Crystal, Symmetry, System, Theory, Remark, Result
monoclinic ordered Sc0.6Ga0.4N, #12, "(100) slab, 18.0 Å film", PET-OMAD-S+D3(BJ) (machine-learned potential), -, surface energy 3.33 J/m2
rutile-type IrO2, -, "neutral O self-interstitial, 24-atom cell", DFT-LDA, -, density of electronic states g(E) within roughly 0.4 eV on either side of the Fermi level 0.475 states/eV per atom
scheelite-type WPbO4, -, "(001) slab, 11.6 Å film", DFT (PBE), -, EA 3.89 eV
tetragonal yttrium bismuth antimonide Y2BiSb, #123, -, AM05, doubtful: it includes the strain energy of another functional's geometry, mixing energy relative to YBi and YSb in the Fm-3m structure 4.900 meV per atom